[rev-vdW-DF2] SiH3 adsorbed on the I-precovered Si-terminated C54-TiSi2(111) surface (5.9 I/nm²), slab cell with a surface area of 1.36 nm² (remark: the surface itself rearranges; the layer has a lower arrangement that the search missed): shortest bond from adsorbate Si to surface Si = 2.40 Å, shortest bond from adsorbate Si to surface Ti = 2.58 Å, shortest bond from adsorbate H to surface Ti = 1.81 Å, longest Si-H bond length within the adsorbate = 1.69 Å